When the (010) HgCuSI surface (Pna2₁) (4.2 Å film) is calculated with GAM, the CBM depth below vacuum is 3.70 eV.

When the (10-10) surface of La6GaSb2 (P-62m) (22.1 Å film) is calculated with HISS, the theoretical Eg is 0.00 eV.

We ran PET-MAD-S 1.6 (machine-learned potential) on a Pt substitutional on Pd (PtPd) (next to 3 Ca and 6 In) in InPdCa (P31m) (1 in 9) and found that its substitution energy E_sub is -0.46 eV.

When the (110) surface of ScPt2Si (Cmcm) (3.4 Å film) is calculated with r²SCAN, the γ_surf is 1.62 J/m².

When the (112̄0) Ca₆Ba surface (R3̄) (8.2 Å film) is calculated with GGA-PBEsol, the density of states within about 0.2 eV of the Fermi energy is 1.512 states/eV per atom.

When a Bi substitutional on Mo (BiMo) (site 2 of 6) in Mo₆Nb₂CN₇ (P3m1) (4.17% Bi) is calculated with GGA-PBEsol, the lattice parameter along the a axis is 2.878 Å, the c lattice constant is 22.86 Å, the mean distance between the dopant and its 6 nearest neighbours is 2.411 Å and the volumetric strain based on volume per atom is 1.921 %.

When La5ScAs2S (Cm) is calculated with SevenNet-l3i5 (machine-learned potential) (remark: doubtful: it relaxed to a cell whose proportions differ from the given one's by over 8%), the formation energy per atom is -1.09 eV/atom.

We ran r²SCAN on a neutral vacant Sb site (VSb) (site 1 of 7) in Ga₆InSb₇ (P1) (28-atom cell) and found that its theoretical HOMO-LUMO gap is 0.000 eV.

We ran LAK on a neutral interstitial H atom (Hᵢ) in BiPtBaO₆ (P312) (27-atom cell) and found that its density of states within about 0.4 eV of the Fermi energy is 0.558 states/eV per atom.

When a free-standing 2D crystal of ThSrBr₆ (Pmma) (1 layer) is calculated with rev-vdW-DF2, the CBM depth below vacuum is 4.31 eV.

We ran GGA-PBEsol on a Zn substitutional on Ag (ZnAg) (next to 11 Ag and 1 As) in Ag₈As (I4/mmm) (1 in 24) and found that its substitution energy E_sub is -0.13 eV.

When the (0001) surface of Y2Pd6B (R-3m) (13.9 Å film) is calculated with HSE12s (remark: doubtful: it includes the strain energy of another functional's geometry), the γ_surf is 1.31 J/m².